Task: estimate the r2SCAN+rVV10 result for a 3-atom Ta cluster on TiN(111) capped by 1 ML O occupying the N sites of the following layer (remark: an idealized termination; this method missed its lab check; reactions weren't searched for, so a lower one may exist).
Answer: energy of a form that breaks surface bonds, relative to the lowest intact form -3.65 eV

Q: What does r2SCAN+rVV10 give for Au_6 on bare Si(100)-p(2×2) with tilted (buckled) dimers (remark: this method missed its lab check; reactions weren't searched for, so a lower one may exist)?
A: The energy of a form that breaks surface bonds, relative to the lowest intact form is -0.57 eV.

Task: estimate the PBEsol result for Ni6 cluster adsorbed on the bare (100) surface of distorted cubic TaN (remark: a soft, vacancy-free slab, unlike the real crystal; the same calculation in r2SCAN+rVV10 missed its lab check; reactions weren't searched for, so a lower one may exist).
Answer: energy of a form that breaks surface bonds, relative to the lowest intact form -0.51 eV

Task: estimate the r2SCAN+rVV10 result for Ni_5 on the α-cristobalite SiO₂(101) surface, surface F concentration 4.9 nm⁻² (remark: this method missed its lab check; reactions weren't searched for, so a lower one may exist).
Answer: energy of a form that breaks surface bonds, relative to the lowest intact form 0.03 eV

Q: What does PBEsol give for a cluster of 4 Ta atoms on adsorbate-free tetragonal W₂N(001) isostructural with β-Mo₂N (remark: the surface is metastable, as it has a lower form; the same calculation in r2SCAN+rVV10 missed its lab check; reactions weren't searched for, so a lower one may exist)?
A: The energy of a form that breaks surface bonds, relative to the lowest intact form is -0.70 eV.

Q: What does PBEsol give for a 2-atom molybdenum cluster supported on bare β-Mo₂N(001) (remark: the same calculation in r2SCAN+rVV10 missed its lab check; reactions weren't searched for, so a lower one may exist)?
A: The energy of a form that breaks surface bonds, relative to the lowest intact form is -0.77 eV.

Task: estimate the r2SCAN+rVV10 result for Al_6 on bare Ge(100)-p(2×2) with tilted (buckled) dimers (remark: this method missed its lab check; reactions weren't searched for, so a lower one may exist).
Answer: energy of a form that breaks surface bonds, relative to the lowest intact form 0.07 eV

Task: estimate the r2SCAN+rVV10 result for the Mo_n cluster (n = 2) adsorbed on a 1T-phase SnS₂ monolayer (remark: this method missed its lab check; reactions weren't searched for, so a lower one may exist).
Answer: energy of a form that breaks surface bonds, relative to the lowest intact form -1.88 eV

Task: estimate the r2SCAN+rVV10 result for adsorbed Ni cluster of size n = 6 on Al(111) (remark: this method missed its lab check; reactions weren't searched for, so a lower one may exist).
Answer: energy of a form that breaks surface bonds, relative to the lowest intact form -4.37 eV

Task: estimate the r2SCAN+rVV10 result for Ni5 on S-deficient monolayer MoS₂ (freestanding, one S vacancy per 16 top S sites) (remark: this method missed its lab check; reactions weren't searched for, so a lower one may exist).
Answer: energy of a form that breaks surface bonds, relative to the lowest intact form -0.68 eV